Computed values

NiAl in Pm-3m, titanium impurity atoms dissolved, Δμ_i ≤ 0 and vacancy E_f ≥ 0 as the only bounds on the rich limits, no limits from other compounds | r2SCAN (remark: this method missed its lab check; this route is in doubt) | equilibrium activation energy of diffusion by Ni vacancies, from its most stable site (Ni-rich) 6.58 eV | equilibrium activation energy of diffusion by Al vacancies, from its most stable site (Ni-rich) 2.90 eV | equilibrium activation energy of diffusion by Ni vacancies, from its most stable site (Al-rich) 3.41 eV | equilibrium activation energy of diffusion by Al vacancies, from its most stable site (Al-rich) 3.96 eV